DFT results

When a slab model of the orthorhombic Pca21 Hf0.5Zr0.5O2 (001) surface (free-standing, 8 cation layers) (polarization along c, alternating Hf and Zr planes, 1×2 supercell, 1 O²⁻ moved from the negative to the positive surface per 53 Å² cell) is calculated with r2SCAN+rVV10 (remark: not checked against measurements; rough, as the bare film leaves this phase), the ΔE per added surface charge pair vs. the bare slab (ΔE < 0 is favorable) is 2.793 eV. We ran r2SCAN+rVV10 on an isolated slab with 5 metal-atom layers built from bulk non-polar Pbcn ZrO2 in the (111) orientation (indices for (a, b, c) = (5.0, 5.6, 5.2) Å, 4 H2O(ads) per 48 Å² on each side) (remark: this method missed its lab check; the Pbcn crystal isn't quite a minimum; the bare film is only metastable) and found that its ΔE per adsorbed H2O with respect to the clean film (negative when adsorption is favored) is -1.380 eV. We ran one-shot HSE06 on r2SCAN+rVV10 orbitals and geometries on a slab model of the orthorhombic Pca21 HfO2 (101) surface (free-standing, 6 cation layers) (c as polar axis, F⁻ bound to the positive polar surface and F on O sites of the negative one, areal density 1 per 36 Å² each) (remark: not checked against measurements; the bare film is only metastable) and found that its per-pair energy of placing charges on the bare film's surfaces by reaction with HF and elimination of H2O (negative means energetically favourable) is -4.249 eV and its ΔIP vs. bare film (bulk VBM reference, mean of both surfaces) is 0.80 eV.